Simulation summary

r2SCAN predicts that neutral V$_{\mathrm{Br}}$ (5-fold site) in Cs$_{5}$Br$_{3}$I$_{2}$ (space group C2/m, monoclinic) (30-atom cell, from the pure elements) has a ΔE$_{f}$ of 4.32 eV.
LDA gives a neutral Sn vacancy in Rb2Sn2O3 (space group R-3m) (28-atom cell) (remark: doubtful) a cell spin magnetic moment of 0.135 μB and a highest spin magnetic moment among all atomic sites of 0.013 μB.
HSE06 predicts that Ga$_{5}$InAs$_{5}$Sb (space group Pm, monoclinic) has a computed maximum bandgap in the neighbourhood of the Fermi energy of 0.593 eV and a computed energy gap between occupied and unoccupied states of 0.593 eV.
LDA predicts that neutral F$_{\mathrm{i}}$ in Tl$_{2}$PdF$_{5}$ (space group P4/mmm, tetragonal) (32-atom cell) (remark: doubtful: the k-mesh, or the interpolation on it, may be too coarse) has a N(E) within ~0.4 eV of E$_{F}$ of 0.131 states/eV per atom.
r2SCAN predicts that In$_{4}$Bi$_{5}$AgAu$_{6}$ (space group Fmmm, orthorhombic) (remark: doubtful: it includes the strain energy of another functional's geometry) has a formation energy per atom of 0.09 eV/atom.
r2SCAN predicts that Sr2Pd2Bi3 (space group C2/m) has a unit cell dimension a of 11.45 Å, a b lattice parameter of 4.569 Å, a lattice parameter c of 7.941 Å, a mass per unit volume of 8.675 g/cm3, an avg. NN distance r$_{NN}$ of 2.993 Å and a β (conventional cell) of 110.8 degrees.
SCAN+rVV10 gives Ta3Pt (space group Pm-3n) (remark: doubtful: it includes the strain energy of another functional's geometry) a formation energy per atom of -0.58 eV/atom.
PBEsol gives Pb$_{\mathrm{Sn}}$ in stannite-type copper manganese tin selenide (1 in 4) a N(E) within ~0.4 eV of E$_{F}$ of 0.298 states/eV per atom, a spin polarisation of the electronic states near the Fermi level of 28.42 %, a cell spin magnetic moment of 17.68 μB and a highest spin magnetic moment among all atomic sites of 3.938 μB.
HSE06+D3(BJ) gives Mo2Re2S5TeSe2 (space group Pm) a formation energy per atom of -0.60 eV/atom.
PBEsol predicts that Hg3Zn5FeSe9 (space group P3) (far pair) (remark: doubtful) has a pair association energy (negative favors association) of 0.169 eV.
OFR2 gives ZrNbTe4 (space group C2/m) a N(E) within ~0.4 eV of E$_{F}$ of 0.567 states/eV per atom.
BEEF-vdW predicts that Sn$_{\mathrm{In}}$ (site 3 of 5) in Ga$_{3}$In$_{5}$P$_{4}$As$_{4}$ (space group P3m1, trigonal) (1 in 15) (remark: doubtful: it includes the strain energy of another functional's geometry) has a substitutional energy of 0.72 eV.